tetragonal HfVSb (I4/mmm) | r²SCAN | unscreened plasma energy of the conduction electrons 3.01 eV | minimum unscreened plasma energy over polarizations 2.52 eV | lowest plasmon energy 18.43 eV | fraction of incident sunlight absorbed by an opaque specimen 48 % | VLT (10 nm film) 24 % | spectral width of the indefinite-permittivity range 0.00 eV
L21 MnCo2As | r²SCAN | unscreened plasma energy of the conduction electrons 4.95 eV | lowest plasmon energy 21.48 eV | fraction of incident sunlight absorbed by an opaque specimen 51 % | VLT (10 nm film) 22 % | mean imaginary part of the interband dielectric function from 800 to 2500 nm 6.7